DFT results

Compound; System; Theory; Remark; Log10 of the rate constant of the reaction from the adsorbed state in s⁻¹ (400 °C)
Mo native oxide, modeled as a-MoO3 with 4.1 OH/nm²; "reaction MoCl5 → MoCl4* + Cl* at a full inhibitor layer of aniline (bound by aniline + OH* → C6H6N* + H2O; 2.7 per nm²), 1.46 nm² cell, gas at 10 Pa"; transition-state theory on rev-vdW-DF2//r2SCAN+rVV10; "not checked against measurements; a structure isn't fully relaxed; from a constrained structure, not a true saddle; one patch of a glass that a learned potential made; with estimated vibrations"; 10.3